DFT results

Within r2SCAN, quasi-harmonic to first order, AlIn2N3 [Cmc2_1] is found to have a mean linear thermal expansion coefficient at 300 K from r2SCAN of 3.8 10⁻⁶/K, a linear thermal expansivity α averaged from 300 K to 1000 K using the r2SCAN meta-GGA of 5.2 10⁻⁶/K, an average Grüneisen parameter at 300 K (r2SCAN) of 0.81 and a thermal pressure coefficient αK_T at 300 K calculated with r²SCAN of 1.79 MPa/K.